First-principles data

At the LDA level, Ti₃Co₄Al [P4/mmm, no. 123] shows a magnetic moment per atom of 0.19 μB/atom.